Computed values

crystal	method	barrier height for holes going from Ga2AsP to SrMg2Bi2 [eV]	barrier height for electrons going from SrMg2Bi2 to Ga2AsP [eV]
P-4m2 Ga2AsP(100) [zincblende (110)] on P-3m1 SrMg2Bi2(10-11)	r²SCAN+rVV10 with HSE06 band edges	-0.93	0.27